DFT results

Within r²SCAN+rVV10, a surface O atom (bonded to 2 Zr, and to Zn of the adsorbate; 0.1 Å above the adsorbate-free surface's top heavy atom; one of 2 alike) beside the adsorbed product of the step ZnEt* → Zn* + Et* (earlier: ZnEt2 dissociates at its bond to Et) on clean (1̄11)-oriented monoclinic ZrO₂ surface (coverage 0.75 × 10¹⁴ cm⁻²) (remark: the product may have lower forms) is found to have a min. O-Zr bond distance of 2.10 Å, a longest O–Zr bond length of 2.22 Å and an O(surface)-Zn(adsorbate) bond distance of 1.83 Å.

Within PBEsol ΔSCF on r²SCAN+rVV10 geometries, a Cl atom (bonded to Si, and to Ru of the surface) of intact adsorbed SiMeCl3 on O-precovered Ru(0001) (0.25 ML, hcp sites, 2×2) (coverage 0.99 × 10¹⁴ cm⁻²) (remark: its lab check passed, but had no case like this; at best metastable, as a reacted form is lower) is found to have a Cl 2p3/2 binding energy (referenced to the Fermi level, calibrated to one measured line) of 199.92 eV.

The reaction O-H* + Zr(NMe2)4 → O-Zr(NMe2)3* + HNMe2 (first ligand exchange) on Si(100)-(2×1) fully terminated by H–Si–Si–OH dimers, all oriented the same way along the row (lateral cell size 1.18 nm²) was studied in rev-vdW-DF2//r²SCAN+rVV10 (remark: not checked against measurements; other bonds change too), where its final-state energy with the by-product desorbed, referenced to the isolated reactants equals -1.56 eV, its reaction energy ΔEr before product desorption, referenced to the separated reactants equals -2.77 eV and its desorption energy of the gaseous byproduct equals 1.21 eV.

Within ωB97M-V/SMD//B3LYP-D4, the aqueous cleavage of the Si-Ge bond of SiF3-Ge(GeH3)3 (a cluster model of SiGe) by OH⁻ (3 further explicit waters, etchant at 1 mol/L, associative path) (remark: this method missed its lab check; rough, as its top isn't a saddle; ωB97M-V's barriers for Ge and SiGe are far above those from measured etch rates) is found to have a gas-phase electronic component of the free-energy barrier at 25 °C of -22.8 kJ/mol, an implicit solvation contribution to the free energy barrier at 25 °C of -2.1 kJ/mol, a zero-point energy contribution to the Gibbs free energy of activation at 25 °C of 6.3 kJ/mol, a thermal enthalpy component of the free energy barrier at 25 °C of 0.2 kJ/mol and a contribution of the entropy of activation to ΔG‡ at 25 °C (−TΔS‡) of 55.8 kJ/mol.

AlH2(dmap) adsorbed on Ni(111) (dmap: 1-dimethylamino-2-propoxide) was studied in rev-vdW-DF2 (remark: some starts fell apart, so it may be short-lived), where its ΔZPVE on adsorption equals -0.04 eV, its net charge of the adsorbed species by Bader analysis equals 0.61 e, its ΔΦ_ads at an area of 0.85 nm² per adsorbate equals -1.35 eV and its maximum harmonic vibrational wavenumber of the adsorbate equals 3048 1/cm.

La at the Σ5 (310)[001] symmetric tilt grain boundary in fcc Cu (one solute atom per 0.81 nm²) was studied in GGA-PBEsol (remark: only its sign in r2SCAN was checked against measurements), where its free-surface minus interface segregation energy per solute atom (Rice-Wang, negative = embrittling), with the solute at its as-cleaved surface site equals -0.73 eV.

Randomly placed Nb atoms on Al sites in NiAl (Pm-3m) (6.1 per 100 lattice sites, or 12% of the Al sites, begun with parallel moments, atoms at rest, averaged over directions) was studied in r²SCAN + Kubo-Greenwood on PBEsol geometries (remark: some moments ended antiparallel, which may not be the lowest order; this functional tends to overestimate metals' moments), where its spin-up residual resistivity (spin parallel to the initial moments) equals 150 uOhm cm and its ρ0↓ (↓ = spin antiparallel to the starting moments) equals 140 uOhm cm.

the aqueous oxidation of the Ge-H bond of GeH₂(SiH₃)-H (a SiGe cluster model) by H₂O₂ with F⁻ (1 mol dm⁻³ preassociated etchant, 3 further water molecules treated explicitly, oxidation in one elementary step) was studied in PBE0-D3(BJ)/SMD//B3LYP-D4 (remark: this method missed its lab check), where its relative Gibbs energy of the pre-reactive complex (25 °C, separated reactants as zero) equals 23.5 kJ/mol, its GTS − G_reactants (separated reactants) for forming Ge-O and H-O, breaking Ge-H and O-O and transferring H, at 25 °C equals 132.5 kJ/mol and its Gibbs energy ΔG of the post-reactive complex relative to the reactants at infinite separation (25 °C) equals -341.9 kJ/mol.